Calculated properties

crystal & symmetry & system & theory & remark & smallest-magnitude principal value of A(¹⁸³W) [MHz] & ¹⁸³W hyperfine tensor principal value of intermediate magnitude [MHz] & tungsten-183 hyperfine interaction tensor eigenvalue of greatest magnitude [MHz] \\
\hline
HfO4Zr & Pc, No. 7 & Sr–W defect pair (Sr(Hf)–W(Hf)), polar orthorhombic phase, Hf and Zr in alternate (001) planes, charge -2, spin 1, about C1 symmetry, nucleus: W with 7 O at 2.00 to 2.20 Å, part of the defect and with the most spin & HSE06 & transition-metal guests' couplings missed their lab check; much of the isotropic part may be the PAW potential's error; the PAW potential made test molecules' isotropic parts too large; the orbital term is left out, and may be large; the isotropic part lacks core polarization; in a test radical the isotropic part was over 25% off the all-electron value & -166 & -188 & -192 \\